Computed values

Crystal; Symmetry; Case; Method; Result
HfSeTe; #156; substitutional P on the Se site (PSe), sublattice concentration 1/9; PBE+D3(BJ); density of electronic states g(E) within roughly 0.4 eV on either side of the Fermi level 0.206 states/eV per atom
half-Heusler MgPtSb; -; neutral missing Mg atom (VMg), supercell size: 24 atoms; DFT (PBE); density of electronic states g(E) within roughly 0.4 eV on either side of the Fermi level 0.462 states/eV per atom
θ-TaN; -; neutral H in an interstitial position (H_{i}), supercell size: 36 atoms; DFT (PBEsol); density of electronic states g(E) within roughly 0.4 eV on either side of the Fermi level 0.070 states/eV per atom
Ti2SiGe; #47; -; DFT (PBEsol); density of electronic states g(E) within roughly 0.4 eV on either side of the Fermi level 0.628 states/eV per atom
WTaS3Se; #156; neutral S on the Ta site (STa) (next to 6 S), supercell size: 36 atoms; rVV10; density of electronic states g(E) within roughly 0.4 eV on either side of the Fermi level 0.282 states/eV per atom
ZrPtS2Te2; #6; -; r²SCAN+rVV10; density of electronic states g(E) within roughly 0.4 eV on either side of the Fermi level 0.191 states/eV per atom
Mo6SbS8; #148; -; DFT (r2SCAN); density of electronic states g(E) within roughly 0.4 eV on either side of the Fermi level 0.350 states/eV per atom
WVS4; #187; substitutional Ga on the vanadium site (Ga_{V}), sublattice concentration 1/4; r²SCAN+rVV10; "density of electronic states g(E) within roughly 0.4 eV on either side of the Fermi level 0.274 states/eV per atom; spin polarization near the Fermi level 36.00 %; M_tot per cell 2.771 μ_B; largest atomic spin magnetic moment 0.987 μ_B"
BaSrSi4; #164; substitutional Bi on the Si site (BiSi) (site 1 of 2), sublattice concentration 1/16; RPBE; density of electronic states g(E) within roughly 0.4 eV on either side of the Fermi level 0.274 states/eV per atom
Co4NiSi10; #12; substitutional Pt on the Co site (PtCo) (site 2 of 2), dopant: Pt, 25%; r²SCAN+rVV10; density of electronic states g(E) within roughly 0.4 eV on either side of the Fermi level 0.208 states/eV per atom
TaWMo2Si8; #47; substitutional In on the Si site (InSi) (next to 4 Mo, 5 Si and 1 Ta), dopant: In, 6.25%; revTPSS; density of electronic states g(E) within roughly 0.4 eV on either side of the Fermi level 0.252 states/eV per atom
A15 Mo3Si; #223; neutral N in an interstitial position (N_{i}), supercell size: 32 atoms; DFT (r2SCAN); density of electronic states g(E) within roughly 0.4 eV on either side of the Fermi level 0.459 states/eV per atom